According to r²SCAN, ordered CsBeBr<sub>2.5</sub>Cl<sub>0.5</sub> [Cm, No. 8] has an effective mass of electrons of 0.37 m₀.
According to GGA-PBEsol, Ta<sub>2</sub>Mo<sub>3</sub> [I4/mmm, No. 139] (at the lattice parameters of W<sub>2</sub>Mo<sub>3</sub>) has a calculated bandgap energy of 0.00 eV.
At the HSE06 level, Li<sub>2</sub>CaCl<sub>2</sub>Br<sub>2</sub> [Cmmm, No. 65] shows a mean atomic volume of 24.3 Å³ per atom.
At the PET-OMat-S (machine-learned potential) level, Ga<sub>7</sub>P<sub>3</sub>As<sub>2</sub>Sb<sub>2</sub> [R3m, No. 160] shows a mean atomic volume of 24.2 Å³ per atom.
According to GGA-PBEsol, Zn<sub>3</sub>Zr<sub>2</sub>TiN<sub>6</sub> [P31m, No. 157] has a longitudinal sound speed in the polycrystalline material of 6.989 km/s, a polycrystalline shear wave velocity of 3.627 km/s and a Debye temperature from elastic constants of 534.5 K.
In the lab, unstrained Fe0.5Ni0.5 (alloy, Fm-3m) shows an ordered moment of 2.6 μB (for Fe, neutron diffraction and magnetometry). According to HSE06, L10 NiFe (uniaxial [100] strain of -1.5%) has an electronic density of states near the Fermi level (within about 0.2 eV) of 0.272 states/eV per atom, a spin polarization near the Fermi level of -23.38 %, a maximum local spin moment of 3.413 μ_B, a strain energy of 2.388 meV per atom and a uniaxial tensile stress (negative in compression) of -4.381 GPa.
According to HLE16, ordered Ga<sub>0.2</sub>Al<sub>0.8</sub>As [I-4m2, No. 119] has an orientationally averaged effective hole mass (harmonic average) of 0.257 m₀.
At the LDA level, CoPdGe<sub>2</sub>Si<sub>2</sub> [R-3m, No. 166] shows a calculated bandgap energy of 0.00 eV.
At the GGA-PBEsol level, Na<sub>2</sub>TlNbO<sub>4</sub> [I-42m, No. 121] shows an effective mass of electrons of 0.64 m₀.
According to r2SCAN+rVV10, ordered As<sub>2</sub>Se<sub>0.5</sub>S<sub>0.5</sub> [P-1, No. 2] has a mass per unit volume of 4.403 g/cm³, a ⟨d<sub>NN</sub>⟩ of 2.369 Å, a unit cell dimension a of 5.732 Å, a b of 6.927 Å, a c of 8.462 Å and an average As-site bond length (3 nearest neighbors) of 2.436 Å.
At the HISS level, Ga$_{2}$CuAgSeSTe$_{2}$ [#1] shows a mean atomic volume of 25.1 Å³ per atom.
At the HSE06 level, ordered Mg<sub>0.4</sub>Zn<sub>0.6</sub>S<sub>0.2</sub>Se<sub>0.8</sub> [R3m, No. 160] shows a unit cell dimension a of 4.053 Å, a c of 50.01 Å, a mass per unit volume of 4.150 g/cm³, a ⟨d<sub>NN</sub>⟩ of 2.460 Å, a shortest bond length from Zn to its first coordination sphere of 2.349 Å and a d<sub>max</sub> from Zn to its first coordination shell of 2.482 Å.